{"compound": "perfect face-centred cubic Cu", "system": "pulled normal to (320) at 0 K with the lateral lattice held and no shear, in its smallest cell, which allows no slip, tension positive", "method": "PBEsol", "normal component of stress at 0% extension [GPa]": 0.0, "normal component of stress at 3% extension [GPa]": 6.4, "normal component of stress at 6% extension [GPa]": 11.3, "normal component of stress at 9% extension [GPa]": 15.1, "normal component of stress at 12% extension [GPa]": 17.6, "normal component of stress at 15% extension [GPa]": 19.3}